MoSeTe (space group P-3m1), 2D sheet, 4 layers / PBE+D3(BJ) / ionization energy 4.8 eV
Mg2SnSiN4 (space group I-4), (100) surface plane, 11.8 Å film / PBEsol / ionization energy 5.3 eV
ordered Cd0.2Zn0.8S (space group R3m), (11-20) surface plane, 5.8 Å film / LDA / ionization energy 6.4 eV
baddeleyite-type TaNO, (001) surface plane, 10.3 Å film / PBE / ionization energy 6.9 eV
ordered Sn0.5Si0.5O2 (space group C222_1), (110) surface plane, 15.3 Å film / PBEsol / ionization energy 8.3 eV
Al2PBr, sheet / HSEsol / ionization energy 5.2 eV
CdSiAs2, film with its surfaces parallel to the (11-20) planes, about 8 Å thick (on the ordered crystal's own axes), with P for the outermost As / PBE / ionization energy 5.0 eV
Li2TaNbO6 (space group R-3), (11-20) surface plane, 10.4 Å film / revPBE (remark: doubtful: the cells may differ in a second way, such as a distortion that only some of them made, so their differences needn't come from the stated change) / ionization energy 6.5 eV